r2SCAN-D4//ωB97X-D3(BJ) run on gas-phase dissociative electron attachment e⁻ + SiH3(OMe) → SiH3⁻ + OCH3 (remark: not checked against measurements) finished: 0 K thermochemical threshold energy = 3.07 eV
LAK ΔSCF on r2SCAN geometries run on orthorhombic Hf0.5Zr0.5O2 slab between the (111) surfaces of two TiN electrodes, Ti atom (bonded to 3 N at 2.05 to 2.10 Å, 1 O at 2.31 Å and 1 Zr at 3.46 Å; in the electrode's outer plane that the polarization points towards) in a stack (remark: atoms' shifts narrowly missed their lab check; one small model of the interface; the stack's own moments are left out) finished: XPS binding energy of Ti 2p3/2 with respect to the Fermi level, calibrated to a single experimental line = 454.40 eV, ΔBE (Ti 2p, vs. electrode-interior mean) = -0.58 eV
DFT (PBEsol) run on GaN:Sc (8.33 cat%), layered hexagonal structure with the layers fixed flat, in-plane cell vectors of the wurtzite phase's (0001) plane scaled by -1% biaxial strain, one special quasi-random Ga44Sc4N48 cell (remark: the same calculation in HSE06 missed its lab check) finished: theoretical electronic band gap (counting any defect levels) = 2.1 eV
harmonic transition-state theory on optB88-vdW//rev-vdW-DF2 run on the reaction CCHC(O)CHCC* → CCCHCO* + CHC* on Mo(110) (remark: the same calculation in rev-vdW-DF2 missed its lab check on barriers) finished: base-10 logarithm of the forward reaction rate constant in s⁻¹ at 200 °C = 2.0, base-10 logarithm of the forward reaction rate constant in s⁻¹ at 300 °C = 4.0, base-10 logarithm of the forward reaction rate constant in s⁻¹ at 400 °C = 5.4, base-10 logarithm of the per-site reverse rate constant in s⁻¹ at 300 °C and unit coverages = -0.5
r2SCAN+rVV10 run on polar o-phase (Pca21) ZrO2 (001) film with 6 layers of metal ions and vacuum on both sides, polar c direction, ε∥ = +3% (biaxial), each 28 Å² cell carrying 1 extra OH⁻ on its positive surface and 1 extra H⁺ on its negative surface (remark: not checked against measurements) finished: avg. bond length (cation layer no. 1 from the +P surface) = 2.104 angstrom, avg. bond length (cation layer no. 2 from the +P surface) = 2.177 angstrom, avg. bond length (cation layer no. 3 from the +P surface) = 2.170 angstrom, avg. bond length (cation layer no. 4 from the +P surface) = 2.170 angstrom, avg. bond length (cation layer no. 5 from the +P surface) = 2.146 angstrom, avg. bond length (cation layer no. 6 from the +P surface) = 2.124 angstrom
r2SCAN ΔSCF run on 2H-WS2 (P63/mmc, hexagonal), vacancy–Cl defect pair (V_S–Cl_S), 2H polytype, at the measured lattice, charge +1, atom: S with 3 W at 2.39 to 2.41 Å, 3.1 Å from the defect (remark: such values missed their lab check, which had only other elements) finished: S 2p binding energy shift with respect to the pristine bulk = 0.53 eV, S 2p initial-state CLS vs. defect-free bulk = 0.56 eV, final-state term of the S 2p CLS (referenced to the defect-free bulk) = -0.03 eV
RPBE//rev-vdW-DF2 run on atomic O adsorbed on Ru(0001) precovered with 2.0 tmm per nm², 1.02 nm² cell, tmm: trimethylenemethane (remark: the same calculation in rev-vdW-DF2 missed its lab check on clean surfaces) finished: formation energy relative to H2O(g) and H2(g) = -0.08 eV, adsorption energy relative to that on the clean surface (positive = destabilized) = 0.10 eV
r2SCAN meta-GGA run on indium gallium oxide (amorphous, 1 In per 1 Ga), O atom (neighbours Ga at 1.91 Å (which has 5 O), In at 2.09 Å (4 O), In at 2.13 Å (5 O); 3.06 Å from the defect) at an O vacancy (charge 0; the missing O was bonded to 2 In and 1 Ga; nearest metals In at 1.8 Å, In at 2.3 Å, Ga at 3.0 Å, Ga at 3.1 Å and Ga at 3.3 Å) (remark: such values missed their lab check; a learned potential made the glass; the sign means little, as η is near 1) finished: ¹⁷O quadrupole coupling constant (C_Q) = 3.86 MHz, asymmetry parameter η of the electric field gradient tensor = 0.93
r2SCAN+rVV10 run on Ta(NMe2)5 adsorbed on 4H-SiC(0001), with one H on each top Si atom, molecular adsorption, coverage 1.02 nm⁻² finished: surface deformation energy = 0.00 eV, distortion energy of the adsorbate, E_dist,ads = 0.03 eV, interaction energy of the strained adsorbate and surface in the distortion/interaction analysis = -0.62 eV, ΔEc,nl on adsorption (nonlocal dispersion term) = -0.61 eV
G0W0 from r2SCAN + r2SCAN+rVV10 relaxation energies run on h-BN (P63/mmc, hexagonal), substitutional Ir on the B site (remark: spin-orbit coupling matters here, and is left out; less sure for a partly filled d or f shell; an unsure finite-size correction; the host's gap may be too narrow; not converged with the cell's size; not checked against measurements) finished: (1+/2+) charge transition level above the VBM = 0.46 eV
DFT-LDA run on Al-substituted rutile TiO2 (8-f.u. supercell, 2 Al_Ti, 1 oxygen vacancy), lowest arrangement found, (100) film clamped to the lattice of RuO2, space group Cm, the ideal rutile cell's axes (remark: not checked against measurements; functionals give different space groups) finished: lattice constant a = 4.430 angstrom, lattice parameter b = 4.431 angstrom, length of lattice vector c = 3.078 angstrom, V_cell/Z = 30.19 Å³, maximum deviation of the cell angles from 90° = 1.7 degrees
r2SCAN with semicore states run on amorphous InGaZnO_x (In/Ga/Zn molar ratio 2/2/1), In atom (bonded to 5 O at 2.07 to 2.33 Å), pristine structure from quench run 6 (remark: such values missed their lab check, which had only other elements; a learned potential made the glass) finished: C_Q (e²qQ/h) of ¹¹⁵In = -75 MHz
rev-vdW-DF2//r2SCAN+rVV10 run on OH-terminated amorphous HfO2 (6.7 OH nm⁻²), reaction [C4H4N]* + Hf(NMe2)4 → NMe2* + [C4H4N]Hf(NMe2)3 (Hf(NMe2)4 = tetrakis(dimethylamido)hafnium) at a full inhibitor layer of pyrrole (bound by pyrrole + OH* → C4H4N* + H2O; 3.3 per nm²), lateral cell area: 1.19 nm² (remark: not checked against measurements; one patch of a glass that a learned potential made; other bonds change too) finished: overall reaction energy, separated reactants to separated products = 0.13 eV
rev-vdW-DF2//r2SCAN+rVV10 run on bare TiN(100), tricarbonyl(trimethylenemethane)ruthenium adsorbed on a full inhibitor layer of butylphosphonic acid (bound by BuPO3H2 → PC4H10O3* + ½ H2; 5.6 per nm²), less one molecule per cell,, 1.78 nm² cell (remark: not checked against measurements) finished: ΔE_ads for the molecularly adsorbed state (negative = stable) = -0.44 eV
r2SCAN-D4//ωB97X-D3(BJ) run on reaction Ga(PH3)(g) → Ga(g) + PH3(g) (remark: not checked against measurements) finished: bond cleavage energy at 0 K = 0.38 eV
r2SCAN+rVV10//rev-vdW-DF2 run on CHOH* → COH* + H* on Co(0001) (remark: the same calculation in rev-vdW-DF2 missed its lab check; no saddle was found on the path) finished: maximum energy along the proposed reaction path, relative to the adsorbed reactant = 0.19 eV